Cs4Sn3PbBr12 (space group Im-3m)
functional: DFT (PBEsol)
remark: doubtful: the cell and its end members may not have kept one structure
energy relative to the composition-weighted average of CsPbBr3 and CsSnBr3 in their Pm-3m forms: 0.874 meV/atom

Pb3SnCs4Br12 (space group Im-3m)
functional: DFT-LDA
remark: doubtful: it includes the strain energy of another functional's geometry
energy relative to the composition-weighted average of CsPbBr3 and CsSnBr3 in their Pm-3m forms: 0.710 meV/atom

PbSnCs2Br6 (space group P4/mmm)
functional: DFT (PBEsol)
energy relative to the composition-weighted average of CsPbBr3 and CsSnBr3 in their Pm-3m forms: 1.155 meV/atom